{"compound": "Pd5Sc4Y", "space_group": "No. 123", "system": "Pt replacing Pd (site 2 of 3), 1 in 20", "method": "PET-OMat-S (machine-learned potential)", "ΔE_sub [eV]": -0.73}
{"compound": "Y5PtSe4", "space_group": "Fmmm", "system": "S substituting for Se (site 1 of 2), 1 in 12", "method": "BEEF-vdW", "remark": "doubtful: it includes the strain energy of another functional's geometry", "ΔE_sub [eV]": -0.48}
{"compound": "perovskite GaYO3", "system": "Ge replacing Ga, 1 in 8", "method": "r²SCAN+rVV10", "ΔE_sub [eV]": 3.28}
{"compound": "orthorhombic Al6Mn", "system": "Sb replacing Al (site 1 of 3), 1 in 24", "method": "PBEsol", "ΔE_sub [eV]": 0.86}
{"compound": "V2Mn3Al", "space_group": "P4/mmm", "system": "Re substituting for Mn (next to 6 Mn and 8 V), 1 in 12", "method": "SevenNet-l3i5 (machine-learned potential)", "ΔE_sub [eV]": 0.12}
{"compound": "Cd2GeAs4", "space_group": "Pnma", "system": "In substituting for Cd, 1 in 8", "method": "PET-MAD-S 1.6 (machine-learned potential)", "ΔE_sub [eV]": 0.15}
{"compound": "V5Ba5O14", "space_group": "No. 164", "system": "N replacing O (2-fold site), 1 in 14", "method": "r²SCAN", "ΔE_sub [eV]": 3.01}
{"compound": "Mo3W4Ta", "space_group": "No. 47", "system": "Re replacing Mo (site 1 of 2), 1 in 12", "method": "PBEsol", "ΔE_sub [eV]": 0.04}
{"compound": "SnRh3", "space_group": "No. 139", "system": "Cd replacing Sn, 1 in 8", "method": "PBEsol", "ΔE_sub [eV]": 1.27}
{"compound": "rhombohedral TiBaO3", "system": "Si replacing O, 1 in 21", "method": "r²SCAN+D3(BJ)", "remark": "doubtful: it includes the strain energy of another functional's geometry", "ΔE_sub [eV]": 10.36}
{"compound": "AuBa8N2", "space_group": "No. 2", "system": "P replacing N, 1 in 6", "method": "r²SCAN", "remark": "doubtful: the cells may differ in a second way, such as a distortion that only some of them made, so their differences needn't come from the stated change", "ΔE_sub [eV]": -0.69}
{"compound": "BiInPt5", "space_group": "No. 123", "system": "Cd replacing Bi, 1 in 4", "method": "AM05", "remark": "doubtful: it includes the strain energy of another functional's geometry", "ΔE_sub [eV]": 0.37}
{"compound": "Co5RhMo2", "space_group": "No. 38", "system": "Ta replacing Mo (site 1 of 2), 1 in 8", "method": "r²SCAN", "remark": "doubtful", "ΔE_sub [eV]": -0.96}
{"compound": "tialite (TiAl2O5)", "system": "Cr replacing Ti, 1 in 6", "method": "r²SCAN+rVV10", "ΔE_sub [eV]": 3.81}
{"compound": "Al4Ga3ZnSr2", "space_group": "No. 115", "system": "Cd replacing Ga (4-fold site), 1 in 12", "method": "PET-OMAD-S (machine-learned potential)", "ΔE_sub [eV]": 0.33}
{"compound": "akimotoite (MgSiO3)", "space_group": "R-3", "system": "Ge substituting for Mg, 1 in 8", "method": "r²SCAN", "ΔE_sub [eV]": 6.23}
{"compound": "MgLaPtGe2", "space_group": "I-4m2", "system": "Au substituting for Pt, 1 in 5", "method": "HSE06", "ΔE_sub [eV]": 1.01}
{"compound": "W", "system": "substitutional Ce atom, 1 in 32", "method": "r²SCAN+D3(BJ)-ATM+SOC", "ΔE_sub [eV]": 2.97}
{"compound": "SrCu2O2", "space_group": "I41/amd", "system": "B substituting for Cu, 1 in 12", "method": "r²SCAN", "ΔE_sub [eV]": -0.48}
{"compound": "W2V", "space_group": "No. 139", "system": "Sn replacing vanadium, 1 in 9", "method": "r²SCAN+rVV10", "ΔE_sub [eV]": 2.30}
{"compound": "AgPt2Sc", "space_group": "No. 139", "system": "Hf replacing Sc, 1 in 8", "method": "HSE06", "ΔE_sub [eV]": 0.03}
{"compound": "CaGeO3 wollastonite", "space_group": "No. 2", "system": "Pt replacing Ge (site 2 of 3), 1 in 6", "method": "PBEsol", "ΔE_sub [eV]": 6.01}
{"compound": "Ga2AgNb", "space_group": "No. 123", "system": "Zn replacing Ga, 1 in 16", "method": "PBEsol", "ΔE_sub [eV]": 0.16}
{"compound": "anti-CdI2-type Ta2C", "system": "Gd replacing Ta, 1 in 18", "method": "SevenNet-0 (machine-learned potential)", "ΔE_sub [eV]": 1.12}
{"compound": "C14 Os2Yb", "system": "Sr replacing Yb, 1 in 12", "method": "optB86b-vdW", "remark": "doubtful: it includes the strain energy of another functional's geometry", "ΔE_sub [eV]": 1.48}
{"compound": "CuRb2Br3", "space_group": "No. 62", "system": "S replacing Br (site 1 of 3), 1 in 24", "method": "HSE06", "remark": "doubtful: it includes the strain energy of another functional's geometry", "ΔE_sub [eV]": 2.22}
{"compound": "L12 Al3Ti", "system": "Ge replacing Al, 1 in 24", "method": "LDA", "remark": "doubtful: it includes the strain energy of another functional's geometry", "ΔE_sub [eV]": 0.53}
{"compound": "beta-V2Cu3O8", "system": "Si replacing vanadium, 1 in 4", "method": "SOGGA11", "remark": "not the ground state; doubtful: it includes the strain energy of another functional's geometry", "ΔE_sub [eV]": 0.90}
{"compound": "Ga2SeTe2", "space_group": "Cc", "system": "As substituting for Se, 1 in 6", "method": "r²SCAN+D3(BJ)-ATM", "ΔE_sub [eV]": 1.52}
{"compound": "ZnSiO3", "space_group": "No. 72", "system": "Co replacing Si, 1 in 8", "method": "AM05", "remark": "doubtful: it includes the strain energy of another functional's geometry", "ΔE_sub [eV]": 6.91}
{"compound": "NiYP2", "space_group": "No. 119", "system": "As replacing P, 1 in 18", "method": "r²SCAN", "ΔE_sub [eV]": 0.41}
{"compound": "WHfSi", "space_group": "No. 62", "system": "Zn replacing Si, 1 in 8", "method": "HSE06", "ΔE_sub [eV]": 1.59}